First-principles data

compound & symmetry & system & method & surface energy [J/m2] \\
\hline
Zr$_3$Nb$_2$N$_5$ & C2/m & (110) slab, 12.0-Å-thick slab & r2SCAN+SOC & 2.3 \\